Calculated properties

Within r²SCAN, an interstitial O2 molecule in amorphous In-Ga-Zn oxide (In:Ga:Zn = 2:1:3) (averaged over sites neighbouring voids) (remark: a learned potential made the glass; not checked against measurements, and a related check on crystals missed) is found to have a transition level below conduction band (0/-2) of 0.44 eV, a transition level below conduction band (0/-1) of 0.46 eV and a transition level below conduction band (-1/-2) of 0.43 eV. A H interstitial paired with a Si-site vacancy in 4H-SiC (4H polytype, charge -3, Cs symmetry, local vibrational mode: the highest of 3 found about its light atoms, mainly a stretch of C-H) was studied in RPBE at r2SCAN's lattice (remark: further local modes may be missing), where its harmonic wavenumber equals 2889 cm-1. Within HSE, Mg on Al's site in alpha-Al2O3 (R-3c) (charge 0, spin 1/2, about C1 symmetry, nucleus: O with 4 Al at 1.88 to 2.04 Å, 2.46 Å from the atom with the most spin) is found to have a net p spin on the atom (in its PAW sphere) of 0.156 electrons. A Cl atom (in Cl3Ti; bonded to Ti, and to Hf of the surface) of reacted TiCl4 (split into Cl3Ti (on Hf and O) and Cl (on Hf)) on clean monoclinic HfO2(001) slab (adsorbed at an areal density of 0.95/nm²) was studied in HSE06 ΔSCF on r2SCAN+rVV10 geometries (remark: not checked against measurements; the surface is metastable, as it has a lower form; other products may be lower), where its core-level Cl 2p3/2 binding-energy shift (relative to Cl bonded to Ti in gaseous TiCl4) equals -1.44 eV. Within PBEsol + Landauer transport, interstitial O at the asymmetric 53-degree grain boundary (12 -10 -2 3)/(-4 -6 10 13) in hcp Ru (site ranked 47 of 161 by stability with a machine-learned interatomic potential (1 = most stable), 0.77 solute atoms/nm²) (remark: the same calculation in r2SCAN missed its lab check on pure metals' clean boundaries) is found to have a specific resistance added to the clean boundary's of 0.051 fΩ m², a specific resistance of 0.838 fΩ m², a mean electron reflection probability (incident from the (12 -10 -2 3) grain) of 53.5 %, a mean electron reflection probability (incident from the (-4 -6 10 13) grain) of 60.4 % and a Landauer conductance per area of 0.6794 ×10¹⁵ S/m². Within scalar-relativistic r2SCAN, the tellurium–lead neutral-atom pair in isolation (lowest state found, referenced to the free atoms) (remark: not checked against measurements; lacks spin-orbit coupling, which matters here) is found to have an interaction energy (1.2 Å apart) of 154.5 eV, an interaction energy (1.3 Å apart) of 100.9 eV, an interaction energy (1.4 Å apart) of 66.25 eV, an interaction energy (1.5 Å apart) of 43.45 eV, an interaction energy (1.6 Å apart) of 28.13 eV and an interaction energy (1.8 Å apart) of 10.45 eV. a shorted capacitor of tetragonal (P4mm) PbTiO3 (001) between Pt(001) electrodes (17 cation planes thick, ending in PbO, fcc Pt strained to fit the film, abrupt single-domain model) was studied in r2SCAN+rVV10 (remark: not checked against measurements), where its lower principal strain of the electrode to fit the film (positive if tensile) equals -1.4 % and its higher principal strain of the electrode to fit the film (positive if tensile) equals -1.4 %. An F atom (bonded to C, and to Ti of the surface; F-C 1.33 Å, F-surface Ti 2.41 Å) of intact adsorbed hexafluorobutadiene on clean C54 TiSi2(001) surface (adsorbed at an areal density of 0.64/nm²) was studied in RPBE ΔSCF on r2SCAN+rVV10 geometries (remark: not checked against measurements; the thin slab distorts; the surface is metastable, as it has a lower form; at best metastable, as a reacted form is lower), where its core-level F 1s binding-energy shift (relative to F bonded to C in gaseous C4F6, 1.31 Å from its heavy neighbour, after adding the adsorbate-free surface's work function) equals -1.98 eV. Within ωB97M-V//ωB97X-D3(BJ), the gas-phase dissociation CH2SiMe3⁺ (rearranged) → CH3Si(CH)(CH3)2⁺ (rearranged) + H (parent molecule: trimethylsilylmethyl radical) (remark: not checked against measurements) is found to have a dissociation energy at 0 K of 3.72 eV. An In atom (bonded to 6 O; 2.70 Å from the defect) at interstitial H (charge +1; as a hydroxyl; nearest metals Zn at 2.2 Å, Zn at 2.6 Å, In at 2.6 Å, In at 2.7 Å and In at 2.8 Å) in amorphous multicomponent oxide with In, Ga and Zn cations in a mole ratio of 4:2:3 was studied in r²SCAN (remark: not checked against measurements; a learned potential made the glass; without the cell's charged background, about 0.2 eV higher per unit of positive charge; with the core hole its sign may differ), where its initial-state In 1s binding-energy shift (relative to its element's mean in the defect-free film) equals 0.10 eV and its initial-state In 1s binding-energy shift (relative to the same atom without the defect) equals 0.04 eV. Within DD-PBE0, H interstitial in amorphous In-Ga-Zn-O (In:Ga:Zn = 2:2:1) (sample mean) (remark: a learned potential made the glass; not checked against measurements) is found to have a transition level below conduction band (+1/-1, between each charge's most stable site, counting only the hydride at -1) of -0.42 eV. An O atom (neighbours Ga at 1.86 Å (which has 3 O), Ga at 1.88 Å (4 O), In at 2.24 Å (6 O); 3.08 Å from the defect) at an O vacancy (charge +1; the missing O was bonded to 1 Ga and 2 Zn; nearest metals Ga at 1.9 Å, Zn at 2.3 Å, Zn at 2.3 Å, Zn at 3.1 Å and In at 3.7 Å) in low-density a-InGaZnO4 (ρ = 5.24 g/cm³) was studied in HSE06 on r2SCAN geometries (remark: a learned potential made the glass; this form is never the stable one in HSE06), where its net s spin on the atom (in its PAW sphere) equals 0.010 electrons and its net p spin on the atom (in its PAW sphere) equals 0.041 electrons. gaseous CBr3I⁻ (doublet, anion of: tribromoiodomethane) was studied in ωB97X-D3(BJ), where its C-Br distance (center to ligand) equals 1.929 Å, its C-I distance equals 2.724 Å, its Br-C-Br angle equals 110 degrees and its Br-C-I angle equals 109 degrees. the gas-phase reaction CrF4 → CrF3 + F was studied in ωB97M(2)//PBE0-D3(BJ), where its bond dissociation enthalpy at 298 K equals 384.2 kJ/mol. The band of the wag of NH2 bonded to Al and Hf (mixed with the twist of NH2 bonded to Al and Hf; one mode per cell) at the reacting site after the step N-H* + HfCl4 → N-HfCl3* + HCl on NH2/H-terminated AlN(10-10) (one NH2 on each surface Al, one H on each surface N) (0.9 nm² per periodic cell) was studied in r2SCAN+rVV10 (remark: noisy force constants; the product may have lower forms), where its share of the named motion in the band equals 51 %. Within transition-state theory on r2SCAN+rVV10, dicarbonyl(cyclopentadienyl)(ethyl)ruthenium adsorbed on β-Si3N4(0001) with 6.0 OH and 6.0 NH per nm² (1.50 nm² cell, gas at 10 Pa) (remark: not checked against measurements; the slab has a lower form) is found to have a log10 of the equilibrium fractional coverage by the intact molecule, ignoring reactions (250 °C) of -7.3. Within LAK on r2SCAN geometries, a Ga atom (neighbours O at 1.79, 1.80 and 1.86 Å; nearest metal Ga at 3.03 Å; 2.61 Å from the defect) at an O vacancy holding one H (charge 0; as H on metal; the missing O was bonded to 1 In and 2 Ga; nearest metals Ga at 1.9 Å, In at 2.1 Å, Ga at 2.6 Å, Zn at 2.7 Å and In at 3.3 Å) in amorphous In-Ga-Zn oxide (In:Ga:Zn = 1:2:1) (remark: a learned potential made the glass; this form is never the stable one in HSE06) is found to have a net s spin on the atom (in its PAW sphere) of 0.030 electrons, a net p spin on the atom (in its PAW sphere) of 0.052 electrons and a net d spin on the atom (in its PAW sphere) of 0.012 electrons. antipolar orthorhombic Pbca HfO2 with a titanium cation fraction of 6.25% (cell and ions relaxed to zero stress, single Hf30Ti2O64 SQS cell) was studied in GGA-PBEsol (remark: not checked against measurements), where its energy relative to the polar Pca21 phase equals -14.5 meV per formula unit. An O atom (bonded to C, and to Ge of the surface; accepting an H bond from O) of intact adsorbed acetylacetone (enol) on bare Ge(100), with buckled dimers (p(2×2)) (coverage 0.78 per nm²) was studied in r2SCAN ΔSCF on r2SCAN+rVV10 geometries (remark: not checked against measurements), where its core-level O 1s binding-energy shift (relative to O bonded to C in gaseous Hacac) equals -1.21 eV, its initial-state part of the O 1s shift (relative to O bonded to C in gaseous Hacac) equals 0.98 eV and its final-state (screening) part of the O 1s shift (relative to O bonded to C in gaseous Hacac) equals -2.19 eV. A Cl atom (in ClH2HfO2; bonded to Hf; accepting an H bond from O) of the adsorbed product of the step O-HfCl2(OH)* + H2O → O-HfCl(OH)2* + HCl (earlier: HfCl4 binds at O-H and loses Cl as HCl, then H2O replaces the grafted group's Cl with OH, releasing HCl) on α-cristobalite SiO2(101) with 4.9 single silanols per nm² (coverage 0.61 per nm²) was studied in PBEsol ΔSCF on r2SCAN+rVV10 geometries (remark: not checked against measurements; the product may have lower forms), where its core-level Cl 2p3/2 binding-energy shift (relative to Cl bonded to Hf in gaseous HfCl4) equals -1.19 eV. Within ωB97M-V/C-PCM//B3LYP-D4, Si–O bond breaking mediated by two HF in the SiO2 model compound Si(OH)F2-OSiH3 in water (3 more waters included explicitly, 1 mol dm⁻³ etchant with its components already associated, proceeds associatively) (remark: this method missed its lab check; the change with temperature is unreliable) is found to have a log10 of the Eyring rate per bond in s⁻¹ (80 °C, 1 mol/L of preassociated etchant) of 3.9. rock salt Al0.67Sc0.33N with Ca on 8.33% of the cation sites and O on 8.33% of the anion sites (stress-free, one quasi-random Al28Sc16Ca4N44O4 cell) was studied in r2SCAN+rVV10, where its effective coordination number of N equals 5.5, its mean bond length of N equals 2.106 Å, its effective coordination number of O equals 4.7 and its mean bond length of O equals 2.106 Å. A Si-on-Ga substitution in corundum-type Ga2O3 (net charge +1 e) was studied in GGA-PBEsol, where its on-site force constant of Si (softest direction) equals 21.5 eV/Å², its on-site force constant of Si (intermediate direction) equals 24.3 eV/Å² and its on-site force constant of Si (stiffest direction) equals 24.3 eV/Å². Within r²SCAN, a Si dangling bond (backed by three Si) with added F near the interface of nitrided SiO2 on Si(001) (depth in Si = 1.4 Å, relative to interface 1) (remark: one site in one model; the site was built around H, so may be tight; a lower structure may be missing; not checked against measurements) is found to have a binding energy (positive if bound) relative to interstitial F 8.7 Å into the Si (Fermi level at the VBM of Si) of 2.64 eV, a binding energy (positive if bound) relative to interstitial F 8.7 Å into the Si (Fermi level at mid-gap of Si) of 3.02 eV and a binding energy (positive if bound) relative to interstitial F 8.7 Å into the Si (Fermi level at the CBM of Si) of 2.84 eV. Within LDA on r2SCAN+rVV10 geometries, a slab model of the orthorhombic Pca21 Hf0.5Zr0.5O2 (010) surface (free-standing, 7 cation layers) (polar axis along c, alternating Hf and Zr planes, clean surfaces) (remark: not checked against measurements) is found to have a surface energy (mean of both faces) of 2.21 J/m2, an energy relative to the bulk monoclinic (P21/c) phase of 565.9 meV per cation, an energy of the crystal that it was cut from relative to the bulk monoclinic (P21/c) phase of 43.3 meV per cation and a magnitude of the difference between its faces' vacuum levels of 0.09 eV. Within PBEsol + defect scattering theory, a S-on-Si substitution in CoSi (No. 198) (remark: not checked against measurements; only the initial slope, as a whole at.% may add far less; may not be converged with the cell's size) is found to have a residual resistivity in the dilute limit of 211 μΩ cm per at.%. CH2NH/RuSi(110) (CsCl-type, Ru/Si-terminated) was studied in RPBE//rev-vdW-DF2 (remark: the same calculation in rev-vdW-DF2 missed its lab check), where its adsorption energy (negative if bound) equals -0.39 eV and its formation energy (against CH4(g), NH3(g) and H2(g)) equals 2.07 eV. The etch step (*Si)3SiCl + HF(g) → (*Si)3SiF + HCl(g) (HF replacing Cl) on Cl-covered Si(111) with one adatom bound to each topmost Si (A_cell = 1.15 nm²) was studied in HSE06-D3(BJ)//r2SCAN+rVV10 (remark: not checked against measurements), where its adsorption energy before reaction (negative if bound) equals -0.13 eV, its reaction energy (from the separated reactants to the separated products) equals -0.02 eV, its reaction energy (from the separated reactants to the adsorbed products, before desorption) equals -0.24 eV and its desorption energy of the gaseous product equals 0.22 eV. Within optB88-vdW//rev-vdW-DF2, the reaction Al(CH3CH(CH2)CH3)3I* + TaI4* → Al(CH3CH(CH2)CH3)2I* + Ta(CH3CH(CH2)CH3)I4* on Al-terminated Al3Ta(110) (remark: the same calculation in rev-vdW-DF2 missed its lab check; a lower path, on which other bonds change too, may exist; further bonds break past the saddle) is found to have an activation barrier from the separately adsorbed reactants of 2.28 eV. Within r2SCAN with semicore states, a Zn atom (bonded to 4 O at 1.93 to 2.00 Å) in amorphous multicomponent oxide with In, Ga and Zn cations in a mole ratio of 1:1:4 (pristine, quenched model 3) (remark: such values missed their lab check; a learned potential made the glass) is found to have a quadrupole coupling C_Q of ⁶⁷Zn of 9.6 MHz. A freestanding 1.22 nm thick membrane with (100) surface orientation, made of PtAl (No. 198) (10 atomic layers, both surfaces Al/Pt-terminated and cut 0.92 Å above the next Al/Pt plane, T = 300 K, transport along the higher-conductivity in-plane <100> direction) was studied in PBEsol + non-self-consistent spin-orbit coupling on rescaled r2SCAN geometries (remark: not checked against measurements), where its ballistic conductance per width (Fermi level shifted by -0.2 eV) equals 4.44 G₀/nm, its ballistic conductance per width (Fermi level shifted by -0.1 eV) equals 4.66 G₀/nm, its ballistic conductance per width (Fermi level shifted by +0.1 eV) equals 5.02 G₀/nm and its ballistic conductance per width (Fermi level shifted by +0.2 eV) equals 5.35 G₀/nm. Within TASK on r2SCAN+rVV10 geometries, a polar Pca2_1 Hf0.5Zr0.5O2(111) slab between the (0001) faces of two ruthenium electrodes shorted together (6 cation planes thick, ordered alloy, hcp Ru strained to fit the film, abrupt single-domain model, polarization counted from cubic fluorite, with 1/2 O removed for each outermost cation at its top interface, polarized toward the top interface) (remark: the same calculation in HSE06 missed its lab check) is found to have an electron barrier (interface that the polarization points away from) of 2.11 eV, an electron barrier (interface that the polarization points toward) of 1.92 eV, a hole barrier (interface that the polarization points away from) of 3.21 eV and a hole barrier (interface that the polarization points toward) of 3.40 eV.